Simulation summary

We ran LDA on CaBi2S3O in Cm and found that its E_f is -1.1 eV/atom. When NiBi2 in C2/m (uniaxial [001] strain of +2.4%) is calculated with rev-vdW-DF2 (remark: without LO-TO splitting), the maximum zone-center phonon frequency (no LO-TO splitting) is 209 cm^-1. When RbAlPH in P63mc is calculated with PET-OMAD-S+D3(BJ) (machine-learned potential), the atomic volume is 20 Å3/atom. We ran r2SCAN on La2CoRh2Ni in C2/m and found that its minimum first-shell distance around Co is 2.569 angstrom and its maximum first-shell bond length around cobalt is 2.640 angstrom. We ran PET-OMat-S (machine-learned potential) on In4B3Sb3As4 in R3m (remark: without LO-TO splitting) and found that its maximum zone-center phonon frequency (no LO-TO splitting) is 592 cm^-1. We ran PBE0 on ScAgS2 in C2 and found that its calculated minimum direct band gap is 3.533 eV. When Ba3Sr3P3I2Cl in Cm is calculated with PBEsol, the transverse elastic wave velocity in the polycrystal is 1.990 km s⁻¹ and the Debye temperature derived from elastic moduli is 202.2 K. We ran HSEsol on ZrSb2 (zirconium diantimonide) in I4/mcm and found that its calculated band gap is 0.0 eV.